{"compound": "Tl2WO6", "space_group": "No. 60", "method": "r²SCAN+rVV10", "formation enthalpy [eV/atom]": -1.49}
{"compound": "Fe5Ir7", "space_group": "Cmmm", "system": "(201) surface", "method": "r2SCAN meta-GGA", "vacuum work function [eV]": 5.22}
{"compound": "CoRu34O2", "space_group": "No. 164", "method": "r2SCAN meta-GGA", "formation enthalpy [eV/atom]": -0.10}
{"compound": "Ti2NbV", "space_group": "No. 44", "system": "(1 0 5) surface plane", "method": "r2SCAN meta-GGA", "specific surface energy [J m⁻²]": 2.13}
{"compound": "HgTaF6", "space_group": "No. 2", "method": "rev-vdW-DF2", "calculated bandgap [eV]": 3.51}
{"compound": "Zn3Sb2As4", "space_group": "No. 4", "method": "r²SCAN+rVV10", "formation enthalpy [eV/atom]": -0.15}
{"compound": "ZnGaAlAs2S", "space_group": "No. 31", "method": "HSE06 hybrid DFT", "magnetic moment per atom [μB/atom]": 0.00}
{"compound": "Sc2SnO5", "space_group": "No. 12", "system": "no spin", "method": "r2SCAN meta-GGA", "formation enthalpy [eV/atom]": -3.00}
{"compound": "MnRuO3(SO4)", "space_group": "No. 2", "method": "r²SCAN+U+rVV10", "remark": "the magnetic order is undecided", "largest site-resolved magnetic moment [Bohr magnetons]": 2.78, "Js [T]": 0.22, "absolute DOS spin polarization at EF [%]": 100}
{"compound": "Y2Zr5O13", "space_group": "No. 1", "method": "r2SCAN meta-GGA", "formation enthalpy [eV/atom]": -3.79}
{"compound": "NaAgCuAuS2", "space_group": "P21/c", "method": "r2SCAN meta-GGA", "crystal density [g/cm³]": 6.40, "decomposition energy (negative if stable) [meV per atom]": 25, "cohesive energy per atom [eV/atom]": 3.35}
{"compound": "V3CS2", "space_group": "No. 166", "method": "r2SCAN meta-GGA", "crystal density [g/cm³]": 5.06, "decomposition energy (negative if stable) [meV per atom]": 137, "cohesive energy per atom [eV/atom]": 5.53, "electronic density of states at the Fermi level N(EF) [per eV per atom]": 0.38}
{"compound": "Fr4SnTe4", "space_group": "No. 121", "method": "r²SCAN+rVV10", "magnetic moment per atom [μB/atom]": 0.00}
{"compound": "GeTaS4", "space_group": "No. 44", "method": "r²SCAN+rVV10", "largest site-resolved magnetic moment [Bohr magnetons]": 0.30, "Js [T]": 0.00, "absolute DOS spin polarization at EF [%]": 1, "FM stabilisation energy against the most favourable competing order [meV per magnetic atom]": -31}
{"compound": "CsFeO2", "space_group": "No. 46", "method": "r²SCAN+U", "V/N [Å3/atom]": 18.8}
{"compound": "BaAl2O3(TeO3)", "space_group": "No. 2", "method": "r2SCAN meta-GGA", "calculated bandgap [eV]": 3.99}
{"compound": "FeAsTe", "space_group": "No. 18", "method": "the RPA on formation and cohesion (on r²SCAN's orbitals)", "remark": "from grey As", "ACFDT-RPA formation energy [eV/atom]": -0.24}
{"compound": "In4C3PH11F12", "space_group": "No. 8", "method": "HSE06 hybrid DFT", "calculated bandgap [eV]": 2.27}
{"compound": "PtAlSi", "space_group": "No. 216", "method": "r2SCAN meta-GGA", "V/N [Å3/atom]": 16.2}
{"compound": "Y2SnSe4", "space_group": "No. 12", "method": "r²SCAN+rVV10", "V/N [Å3/atom]": 29.0}
{"compound": "Co6Al19", "space_group": "No. 12", "system": "(1 1 -1) surface plane, no spin", "method": "r2SCAN meta-GGA", "specific surface energy [J m⁻²]": 1.48}
{"compound": "Ba4CdScRuMoO12", "space_group": "Pmmn", "method": "r²SCAN+U+rVV10", "crystal density [g/cm³]": 6.56, "decomposition energy (negative if stable) [meV per atom]": 4}
{"compound": "niobium monofluoride", "space_group": "No. 12", "method": "r²SCAN+rVV10", "crystal density [g/cm³]": 6.74, "decomposition energy (negative if stable) [meV per atom]": 96, "cohesive energy per atom [eV/atom]": 5.86, "electronic density of states at the Fermi level N(EF) [per eV per atom]": 0.23}
{"compound": "Ce3EuErN5", "space_group": "No. 8", "method": "r2SCAN meta-GGA", "V/N [Å3/atom]": 15.9}